DFT results

When an O atom (bonded to 3 Ga; 2.97 Å from the defect) at interstitial H (charge +1; as a hydroxyl; nearest metals Ga at 2.4 Å, Ga at 2.6 Å, In at 2.6 Å, Ga at 2.8 Å and Ga at 2.9 Å) in amorphous oxide with a metal composition of In:Ga:Zn = 1:4:1 is calculated with HSE06 on r2SCAN geometries (remark: such values missed their lab check; a learned potential made the glass; includes a lasting rearrangement of the glass), the C_Q(¹⁷O) is 4.90 MHz. When an O atom (bonded to 2 In and 1 Ga; to 2 In, 1 Ga and 1 Zn without the defect; 3.07 Å from the defect) at an O vacancy holding one H (charge +1; as H on metal; the missing O was bonded to 3 In; nearest metals In at 2.1 Å, In at 2.3 Å, In at 2.4 Å, In at 2.9 Å and Zn at 3.2 Å) in amorphous oxide with a metal composition of In:Ga:Zn = 10:1:1 is calculated with HSE06 on r2SCAN geometries (remark: such values missed their lab check; a learned potential made the glass), the C_Q(¹⁷O) is 4.57 MHz. We ran r2SCAN with semicore states on an O atom (bonded to 2 Ga and 1 Zn at 1.83 to 1.89 Å) in underdense amorphous InGaZnO$_4$ of density 5.24 g/cm³ (quenched, defect-free, sample ID 4) (remark: such values missed their lab check; a learned potential made the glass) and found that its C_Q(¹⁷O) is 4.69 MHz. When an O atom (of a hydroxyl; neighbours Ga at 2.15 Å (which has 5 O), In at 2.19 Å (6 O), In at 2.27 Å (3 O); H at 0.969 Å; 0.97 Å from the defect) at interstitial H (charge -1; as a hydroxyl; nearest metals In at 2.6 Å, Ga at 2.6 Å, In at 2.6 Å, Ga at 2.9 Å and Ga at 3.3 Å) in amorphous In-Ga-Zn oxide (In:Ga:Zn = 1:2:1) is calculated with r²SCAN (remark: such values missed their lab check; a learned potential made the glass; metals trap two of the electrons, and in HSE06 such forms are almost never as stable as charge +1; includes a lasting rearrangement of the glass), the C_Q(¹⁷O) is -5.80 MHz and the electric field gradient asymmetry parameter is 0.26. When an O atom (bonded to 1 In and 3 Zn; 3.15 Å from the defect) at an O vacancy holding two H (charge 0; as two H on metals; the missing O was bonded to 1 In and 3 Zn; nearest metals Zn at 2.1 Å, Zn at 2.1 Å, Zn at 2.3 Å, In at 2.3 Å and Zn at 3.2 Å) in a-InZnO (In:Zn = 1:3) is calculated with r²SCAN (remark: such values missed their lab check; a learned potential made the glass), the C_Q(¹⁷O) is 2.09 MHz and the electric field gradient asymmetry parameter is 0.15. When an O atom (bonded to 1 In, 1 Ga and 1 Zn; 3.27 Å from the defect) at interstitial H (charge -1; as H on metal; nearest metals Ga at 1.6 Å, In at 2.1 Å, Ga at 2.9 Å, Ga at 3.3 Å and Ga at 3.7 Å) in amorphous oxide with a metal composition of In:Ga:Zn = 2:1:1 is calculated with r²SCAN (remark: such values missed their lab check; a learned potential made the glass; usually not the lowest form at this charge; includes a lasting rearrangement of the glass), the C_Q(¹⁷O) is 5.96 MHz and the electric field gradient asymmetry parameter is 0.48. When an O atom (bonded to 1 In and 2 Ga; 3.94 Å from the defect) at an O vacancy (charge 0; the missing O was bonded to 1 Ga and 3 Zn; nearest metals Zn at 1.4 Å, Ga at 1.6 Å, Zn at 2.0 Å, Zn at 2.0 Å and Ga at 3.1 Å) in amorphous oxide with a metal composition of In:Ga:Zn = 1:3:2 is calculated with r²SCAN (remark: such values missed their lab check; a learned potential made the glass), the C_Q(¹⁷O) is 5.55 MHz and the electric field gradient asymmetry parameter is 0.46. We ran HSE06 on r2SCAN geometries on an O atom (bonded to 4 In; to 3 In without the defect; 3.45 Å from the defect) at interstitial H (charge -1; as a hydroxyl; nearest metals In at 2.6 Å, In at 2.7 Å, In at 2.7 Å, In at 3.2 Å and In at 3.2 Å) in In$_2$O$_3$ in the amorphous phase (remark: such values missed their lab check; a learned potential made the glass; it may ionize in a larger cell; metals trap two of the electrons, and in HSE06 such forms are almost never as stable as charge +1; includes a lasting rearrangement of the glass) and found that its C_Q(¹⁷O) is 5.24 MHz. We ran HSE06 on r2SCAN geometries on an O atom (bonded to 5 Zn; 3.61 Å from the defect) at interstitial H (charge -1; as a hydroxyl; nearest metals In at 2.3 Å, Zn at 2.4 Å, Zn at 2.5 Å, Zn at 2.5 Å and Zn at 2.6 Å) in a-InZnO (In:Zn = 1:5) (remark: such values missed their lab check; a learned potential made the glass; metals trap two of the electrons, and in HSE06 such forms are almost never as stable as charge +1; the sign means little, as η is near 1) and found that its C_Q(¹⁷O) is -1.05 MHz. When an O atom (bonded to 3 Ga; to 3 Ga and 1 Zn without the defect; 3.89 Å from the defect) at an O vacancy (charge +2; the missing O was bonded to 1 Ga and 3 Zn; nearest metals Ga at 2.1 Å, Zn at 2.2 Å, Zn at 2.2 Å, Zn at 2.2 Å and Ga at 3.0 Å) in a-GaZnO (Ga:Zn = 1:1) is calculated with HSE06 on r2SCAN geometries (remark: such values missed their lab check; a learned potential made the glass; includes a lasting rearrangement of the glass), the C_Q(¹⁷O) is 4.42 MHz. When an O atom (bonded to 4 Zn; to 1 In and 3 Zn without the defect; 2.19 Å from the defect) at interstitial H (charge -1; as a hydroxyl; nearest metals In at 2.6 Å, Zn at 2.6 Å, In at 2.6 Å, Zn at 2.7 Å and In at 2.9 Å) in a-InZnO (In:Zn = 1:1) is calculated with HSE06 on r2SCAN geometries (remark: such values missed their lab check; a learned potential made the glass; it may ionize in a larger cell; metals trap two of the electrons, and in HSE06 such forms are almost never as stable as charge +1), the C_Q(¹⁷O) is -1.14 MHz. When an O atom (bonded to 2 In and 1 Ga; to 3 In and 1 Ga without the defect; 3.06 Å from the defect) at an O vacancy holding one H (charge -1; as H on metal; the missing O was bonded to 2 In and 1 Ga; nearest metals In at 1.4 Å, In at 1.9 Å, Ga at 2.2 Å, In at 3.4 Å and In at 3.4 Å) in a-InGaO (In:Ga = 2:1) is calculated with LAK on r2SCAN geometries (remark: such values missed their lab check; a learned potential made the glass; metals trap two of the electrons, and in HSE06 such forms are almost never as stable as charge +1; the sign means little, as η is near 1), the C_Q(¹⁷O) is 4.40 MHz.